DFT-HSE06 gives Re incorporated on the Ga sublattice (Re_Ga) in InGaZnO4 (indium gallium zinc oxide) (No. 10) (Ga and Zn ordered in rows, charge +3, spin 1/2, about Cs symmetry, nucleus: Zn with 4 O at 1.91 to 2.10 Å, 3.34 Å from the atom with the most spin, mean of 2 alike) a quadrupole coupling eQVzz/h of ⁶⁷Zn of 19.8 MHz, a field-gradient asymmetry η of 0.48 and a net spin on the atom (in its Voronoi cell) of 0.001 electrons.

HSE06 + Boltzmann transport with a constant mean free path gives PdBiSe (No. 198) (r2SCAN-relaxed structure) (remark: not checked against measurements) a transverse orbital magnetoresistance Δρ/ρ (averaged over three axes, with field times mean free path at 100 T nm) of 1.8 %, a transverse orbital magnetoresistance Δρ/ρ (averaged over three axes, with field times mean free path at 1000 T nm) of 78 %, a longitudinal orbital magnetoresistance Δρ/ρ (averaged over three axes, with field times mean free path at 100 T nm) of 1.0 % and a longitudinal orbital magnetoresistance Δρ/ρ (averaged over three axes, with field times mean free path at 1000 T nm) of 23 %.

HISS predicts that an O vacancy near the interface of amorphous SiO2 on amorphous InGaZnO4 (model 2) (3.0 Å into the amorphous SiO2 from interface 2, at a site bonded to 2 Si) (remark: one site in one model; a nearby site is lower; a lower state of another sort isn't counted; the same calculation in HSE06 missed its lab check) has a transition level above valence band of amorphous InGaZnO4 (+2/0) of 3.29 eV.

B2GP-PLYP-D3(BJ)//ωB97X-D3(BJ) gives the gas-phase dissociative electron attachment e⁻ + TiCl3(NHMe) → TiCl2(NHMe)⁻ + Cl (remark: not checked against measurements) a thermochemical threshold energy at 0 K of 3.19 eV.

r2SCAN+rVV10 gives tetrakis(dimethylamido)hafnium adsorbed on a full inhibitor layer of trimethoxy(phenyl)silane (bound by SiPh(OMe)3 + H* → SiC8H11O2* + CH4O; 2.5 per nm²), less one molecule per cell, on amorphous HfO2 with 6.7 OH per nm² (1.19 nm² cell) (remark: one patch of a glass that a learned potential made; the reference layer relaxed to a lower form) a shortest distance from the molecule's H to the surface's H of 2.05 Å, a height of the precursor's Hf above the undisturbed layer's top heavy atom of 0.2 Å and a net Bader charge of the adsorbed molecule of 0.01 e.

DFT-r2SCAN gives nitrogen substituting for oxygen in amorphous gallium zinc oxide with Ga:Zn = 1:5 (4-fold O site, pre-defect Zn–O distances 1.89/1.94/1.96/2.19 Å) (remark: a learned potential made the glass; not checked against measurements, and a related check on crystals missed; one site in one model) a reaction energy of filling the O vacancy (negative if favourable) (from ½N2, charge 0 when empty and -1 when filled, Fermi level at the conduction band minimum) of 0.78 eV and a reaction energy of filling the O vacancy (negative if favourable) (from ½N2, charge +2 when empty and -1 when filled, Fermi level at the conduction band minimum) of 0.44 eV.

RPBE on r2SCAN geometries predicts that an Rh atom dissolved interstitially in amorphous W36Si14N50 (largest interstitial voids as initial sites, relaxed, arithmetic mean over sites) (remark: not checked against measurements; a learned potential made the glass; the glass settled further at some sites) has a solution energy (against bulk Rh) of 0.61 eV.

RPBE gives Mn solute at the Σ7(21-30)[0001] STGB in hcp Ru (areal solute density 1/0.61 nm⁻²) (remark: only its sign in r2SCAN was checked against measurements; the host has moments that may be an artifact) a Rice-Wang change in the work of separation per solute atom (negative if embrittling) (solute at its most stable site on either fracture surface) of -0.44 eV.

DFT-HSE06 predicts that Ca on Ga's site next to a vacancy of N in wurtzite GaN (P63mc) (net spin 1 μB at charge +1 and 0 μB at charge 0) (remark: such barriers missed their lab check, and real ones can be far lower) has a classical capture barrier from the configuration-coordinate curves (electron capture at charge +1) of 0.48 eV, a Marcus capture barrier (electron capture at charge +1) of 0.52 eV and a Marcus capture barrier (hole capture at charge 0) of 0.00 eV.

rev-vdW-DF2 predicts that the NH adsorbate on Co(0001) has a net Bader charge on the adsorbate of -0.68 e, a work function change on adsorption (one adsorbate per 0.85 nm²) of -0.34 eV and a highest harmonic wavenumber of the adsorbate of 3359 cm-1.

harmonic transition-state theory on rev-vdW-DF2 gives the reaction cyclo[C(CH2CH3)(SiH)CHCHCHCH]* → cyclo[C(CH2CH3)(Si)CHCHCHCH]* + H* on Ni/Si-terminated NiSi(010) (axes b < a < c) (remark: this method missed its lab check on barriers) a log10 of the forward rate constant in s⁻¹ (200 °C) of 9.6, a log10 of the forward rate constant in s⁻¹ (300 °C) of 10.2, a log10 of the forward rate constant in s⁻¹ (400 °C) of 10.7 and a log10 of the backward rate constant in s⁻¹ (300 °C, per site at unit coverages) of 9.4.

DFT-PBEsol predicts that rock salt AlN with Si on 6.25% of the cation sites and compensating vacancies on 2.08% of the cation sites (stress-free, one quasi-random Al44Si3N48 cell) (remark: not checked against measurements) has a lattice constant a of 4.035 Å.

PBE0-D3(BJ)/SMD//B3LYP-D4 with no outer waters and a literature proton hydration energy gives the aqueous half-reaction [Cu(NCS)(H2O)5]⁺ + e⁻ ⇌ [Cu(NCS)(H2O)3] + 2 H2O (ligand, in any protonation state: thiocyanate) (remark: the same calculation in ωB97M-V/SMD missed its lab check; the method's mean absolute error on like measurements is 0.38 V) a standard reduction potential vs SHE of 0.60 V.

HSE06 + transition-state theory with a kT/h prefactor gives near-interfacial V_O in an amorphous HfO2/In3GaZn2O8 bilayer, both layers amorphous (0.5 Å into the amorphous In3GaZn2O8 from interface 1, total charge +1, reaction: H in the O vacancy → the vacancy + H on a nearby anion) (remark: one path at one site in one model; the products have a lower arrangement; not checked against measurements) a log10 of the zero-point-corrected reverse rate per second (at 125 °C) of -1.7 and a log10 of the zero-point-corrected reverse rate per second (at 400 °C) of 4.5.

CCSD(T)//ωB97X-D3(BJ) predicts that the gas-phase ion-pair formation e⁻ + AlH2(vinyl) → AlH(vinyl)⁺ + H⁻ + e⁻ (remark: not checked against measurements) has a thermochemical threshold energy at 0 K of 9.57 eV.

B2GP-PLYP-D3(BJ)//ωB97X-D3(BJ) predicts that the gas-phase dissociative electron attachment e⁻ + Ga(NEt2) → Ga + NEt2⁻ (remark: not checked against measurements) has a thermochemical threshold energy at 0 K of 2.52 eV.